Simulation summary

Q: What does r2SCAN meta-GGA give for rhombohedral Sc2Pd4InSn intermetallic [#166]?
A: The nearest-neighbour bond length d(Pd–Sn) is 2.82 Å, the nearest-neighbour bond length d(Sc–Pd) is 2.82 Å and the nearest-neighbour bond length d(Pd–In) is 2.83 Å.

Q: What does r2SCAN meta-GGA give for Sc2In2S [R-3m]?
A: The ħω_p (intraband, unscreened) is 4.46 eV, the minimum unscreened plasma energy over polarizations is 3.25 eV, the lowest volume plasmon energy Ep is 12.51 eV, the plasmonic FOM (−Re ε/Im ε) at 633 nm is 0.31, the absorptance averaged over the solar spectrum in the opaque limit is 41 % and the daylight transmission at 10 nm thickness is 31 %.

Q: What does r2SCAN+U+rVV10 give for monoclinic KNaCoCl4 (potassium sodium cobalt chloride) [#11]?
A: The electron effective mass along a direction 12° from [001] is 45 m_e.

Q: What does r2SCAN meta-GGA give for triclinic Au5AlSn4 intermetallic [#2]?
A: The volume is 21.6 Å3/atom.

Q: What does r2SCAN meta-GGA give for tetragonal Hf2FePdSb2 (hafnium iron palladium antimonide) [#122]?
A: The theoretical dE_g^dir/d ln V is -1.49 eV and the bulk modulus of elasticity is 145 GPa.

Q: What does r2SCAN meta-GGA give for tetragonal K2CrVN4 (potassium chromium vanadium nitride) [#82]?
A: The nearest-neighbour bond length d(Cr–N) is 1.75 Å, the nearest-neighbour bond length d(V–N) is 1.80 Å and the nearest-neighbour bond length d(K–N) is 2.94 Å.

Task: estimate the r2SCAN meta-GGA result for tetragonal LaIr2SnGe (lanthanum iridium tin germanide) [#129].
Answer: nearest-neighbour bond length d(Ir–Ge) 2.50 Å, nearest-neighbour bond length d(Ir–Sn) 2.63 Å and nearest-neighbour bond length d(La–Ge) 3.29 Å

Q: What does r2SCAN+U give for tetragonal PaWO4 (protactinium tungsten oxide) [#119]?
A: The me* is 42.00 m_e.

Q: What does r2SCAN meta-GGA give for monoclinic Pd2Au5Zn5 intermetallic [#12]?
A: The ⟨ε2^inter⟩ (800–2500 nm) is 43.

Q: What does r2SCAN meta-GGA give for orthorhombic NbW5 intermetallic [#65]?
A: The Vzz at the Nb nucleus is 0.38 ×10²¹ V/m², the EFG asymmetry parameter η at the Nb site is 0.15, the magnitude of the Nb quadrupole coupling constant is 2.97 MHz and the highest pure quadrupole resonance frequency of niobium is 0.495 MHz.

Task: estimate the r2SCAN+U+rVV10 result for Cs2NaMnI6 [P-3m1].
Answer: DOS(EF) (with SOC) 0.27 per eV per atom

Q: What does r2SCAN meta-GGA give for tetragonal ZrTiSb (zirconium titanium antimonide) [#139] (remark: metallic, and in good metals electrons carry most of the heat)?
A: The bulk/shear modulus ratio is 2.32, the longitudinal speed of sound is 5.19 km s⁻¹, the shear wave velocity is 2.72 km s⁻¹, the average sound velocity is 3.04 km s⁻¹, the Debye temperature is 330 K and the amorphous limit of the lattice thermal conductivity is 0.78 W/(m K).

Task: estimate the r2SCAN + spin-orbit coupling result for monoclinic NaBeInBr4 (sodium beryllium indium bromide) [#11].
Answer: valence-band spin splitting 0.00 meV, valence-band linear Rashba/Dresselhaus spin-splitting coefficient 0.00 eV Å, conduction-band spin splitting 0.00 meV and spin-splitting coefficient αCB 0.00 eV Å

Task: estimate the r2SCAN meta-GGA result for tetragonal Sc2RuGe (scandium ruthenium germanide) [#123].
Answer: magnitude of the Ru quadrupole coupling constant 13.7 MHz, highest pure quadrupole resonance frequency of ruthenium 4.11 MHz, Vzz at the Ge nucleus -3.45 ×10²¹ V/m², EFG asymmetry parameter η at the Ge site 0.00, magnitude of the Ge quadrupole coupling constant 16.3 MHz and highest pure quadrupole resonance frequency of germanium 2.72 MHz

Q: What does r2SCAN shifted to the HSE06 gap give for trigonal CsHoW2O8 (cesium holmium tungsten oxide) [#164] (remark: 4f levels left out)?
A: The E_onset (direct absorption, α = 1/μm) is 6.31 eV, the theoretical optical absorption onset relative to Eg is 0.10 eV, the E_onset (direct absorption, α = 10/μm) is 6.53 eV, the α at 589 nm (direct transitions only) is 0.00 per μm and the photovoltaic efficiency limit of a 0.5 μm film from direct optical transitions is 0.0 %.

Q: What does HSE06 hybrid DFT give for monoclinic Tl2Ag2PaSe4 (thallium silver protactinium selenide) [#12]?
A: The theoretical band gap is 1.59 eV.